DFT results

Compound  Symmetry  System  Theory  Remark  Result
HfLiAu3Hg  Cm  -  HSE06  -  atomic volume 18.3 Å^3/atom
Zn6PdCo  P4/mmm  substitutional platinum impurity at the palladium site (PtPd), 1/4 substitution  r2SCAN+rVV10  -  ΔE_sub -0.48 eV
SnCu2Cl6  R-3  -  PET-OMat-S+D3(BJ) (machine-learned potential)  -  minimum optical phonon frequency ω_min at the Γ point (imaginary modes negative) 60.02 cm⁻¹
Mg2Co2Si  P4/mbm  -  r2SCAN  -  E_f -0.11 eV atom⁻¹
Al3Te4  C2/m  -  SG4  -  N(E) within ~0.4 eV of E_F 0.217 states/eV per atom
Mo2Ru3Co2  P3m1  Ti substituting for Mo (site 1 of 4), 25% Ti  PBEsol  doubtful  total spin magnetic moment of the cell 4.096 μB
Al2Au8Y  C2/m  substitutional lanthanum impurity at the yttrium site (LaY), 1/4 substitution  N12  doubtful: it includes the strain energy of another functional's geometry  ΔE_sub 0.08 eV
SnPd14Sb  P4/mmm  neutral tin-on-palladium antisite (SnPd) (site 4 of 5), 32-atom host supercell, chemical potentials taken from the elemental phases  PBEsol  -  E_form -2.19 eV
TiPt4Ni3Si8  Pm  neutral Ti-on-Ni antisite (site 2 of 3), 32-atom cell  r2SCAN  -  N(E) within ~0.4 eV of E_F 0.396 states/eV per atom
ordered AlP0.5As0.5  C2/m  substitutional germanium impurity at the phosphorus site (GeP), 1/12 substitution  r2SCAN+SOC  -  N(E) within ~0.4 eV of E_F 0.211 states/eV per atom
Sb2SSe2  R3m  -  PBEsol+D3  -  conduction-band effective mass 0.19 m_0
Sn2Fe5Mn  Amm2  -  PET-OMat-S (machine-learned potential)  -  incompressibility 107 GPa